| Crystal | Symmetry | Case | Method | Remark | Result |
|---|---|---|---|---|---|
| TlBi₂O₆ (thallium bismuth oxide) | #136 | (110)-oriented surface | the study of adsorption in HSE06 (starting from r2SCAN's structures) | - | HSE06 ΔE_ads(H) -2.42 eV |
| Zr₃Si (zirconium silicide) | #86 | (110)-oriented surface | the study of adsorption in HSE06 (starting from r2SCAN's structures) | - | HSE06 ΔE_ads(H) -1.18 eV; HSE06 ΔE_ads(N) -3.01 eV; hydrogen adsorption energy minus nitrogen adsorption energy with the HSE06 hybrid functional 1.83 eV |
| Zr₄Rh₂N (zirconium rhodium nitride) | #227 | (111)-oriented surface | the study of adsorption in HSE06 (starting from r2SCAN's structures) | - | HSE06 ΔE_ads(H) -1.199 eV |
| ilmenite-type MgSnO₃ | #148 | (011̄2)-oriented surface | the study of adsorption in HSE06 (starting from r2SCAN+rVV10's structures) | - | HSE06 ΔE_ads(H) -0.75 eV |
| Ti-V-Mn compound Ti₄V₃Mn₅ | #38 | (011)-oriented surface | the study of adsorption in HSE06 (starting from r2SCAN's structures) | on one of two sides that nearly tie | HSE06 ΔE_ads(H) -1.00 eV; HSE06 adsorption energy of OH -1.997 eV; difference in adsorption energy (H minus OH) at the HSE06 level 1.00 eV |
| ZrTi₅N₆ (zirconium titanium nitride) | #12 | (131)-oriented surface | the study of adsorption in HSE06 (starting from r2SCAN's structures) | - | HSE06 ΔE_ads(H) -0.15 eV; HSE06 adsorption energy of OH -1.567 eV; difference in adsorption energy (H minus OH) at the HSE06 level 1.41 eV |
| La-Ag-Bi compound LaAg₂Bi₂ | #129 | (001)-oriented surface | the study of adsorption in HSE06 (starting from r2SCAN's structures) | - | HSE06 ΔE_ads(H) -0.11 eV; HSE06 ΔE_ads(S) -0.43 eV; hydrogen adsorption energy minus sulfur adsorption energy with the HSE06 hybrid functional 0.32 eV |
| ZrTa₂N (zirconium tantalum nitride) | #129 | (001)-oriented surface | the study of adsorption in HSE06 (starting from r2SCAN's structures) | - | HSE06 ΔE_ads(H) 0.123 eV |
| wurtzite GaAs | P63mc | (10-10) surface | the study of adsorption in HSE06 (starting from r2SCAN's structures) | - | HSE06 ΔE_ads(H) 0.62 eV |
| O1 Si1 Zr3 | #63 | (130)-oriented surface | the study of adsorption in HSE06 (starting from r2SCAN's structures) | - | HSE06 ΔE_ads(H) -1.42 eV |
| As1 P1 Si1 Zn1 | #24 | (102)-oriented surface | the study of adsorption in HSE06 (starting from r2SCAN+rVV10's structures) | - | HSE06 ΔE_ads(H) -0.52 eV |
| Heusler Ni₂ZrIn | - | (110)-oriented surface | the study of adsorption in HSE06 (starting from r2SCAN's structures) | - | HSE06 ΔE_ads(H) -1.006 eV; HSE06 adsorption energy of CO -2.27 eV; difference in adsorption energy (H minus CO) at the HSE06 level 1.27 eV |